{"formula": "actinium copper gallium oxide Ac2CuGaO6", "sg": "P4/mmm, no. 123", "xc": "r²SCAN", "highest spin moment in any atom-centred sphere [μ_B]": 0.75}
{"formula": "titanium iron germanide TiFeGe", "sg": "P-62m, no. 189", "xc": "r²SCAN", "highest spin moment in any atom-centred sphere [μ_B]": 2.29}
{"formula": "zirconium titanium gallium silicide Zr3Ti3Ga2Si", "sg": "P-62m, no. 189", "xc": "r²SCAN", "highest spin moment in any atom-centred sphere [μ_B]": 0.43}
{"formula": "intermetallic CoIrGaAl", "sg": "F-43m, no. 216", "xc": "r²SCAN", "highest spin moment in any atom-centred sphere [μ_B]": 1.09}
{"formula": "tricobalt tetraoxide", "sg": "Fd-3m, no. 227", "measured": "ordered moment 3.26 μB (spinel, for Co, 4.2 K, Co2+ on tetrahedral A sites)", "xc": "r2SCAN+U", "highest spin moment in any atom-centred sphere [μ_B]": 2.45}
{"formula": "magnesium manganese oxide Mg3MnO4", "sg": "Cmmm, no. 65", "xc": "r2SCAN+U", "highest spin moment in any atom-centred sphere [μ_B]": 4.22}
{"formula": "FeCoSn2", "sg": "P2/m", "xc": "r²SCAN", "highest spin moment in any atom-centred sphere [μ_B]": 2.83}
{"formula": "At2BrGd", "sg": "C2/m, no. 12", "xc": "r2SCAN+rVV10", "highest spin moment in any atom-centred sphere [μ_B]": 6.98}
{"formula": "Ti4RhBi2", "sg": "I4/mcm", "xc": "r²SCAN", "highest spin moment in any atom-centred sphere [μ_B]": 0.55, "min E(other magnetic orders) − min E(altermagnetic orders) [meV per magnetic atom]": -2.1}
{"formula": "YV2Pd9", "sg": "P4/mmm", "xc": "r²SCAN", "highest spin moment in any atom-centred sphere [μ_B]": 1.74}
{"formula": "Mg2ScTi3S8", "sg": "R-3m", "xc": "r²SCAN", "highest spin moment in any atom-centred sphere [μ_B]": 0.79}
{"formula": "GdScH2Br4", "sg": "P-6m2", "xc": "r2SCAN+rVV10", "highest spin moment in any atom-centred sphere [μ_B]": 6.82}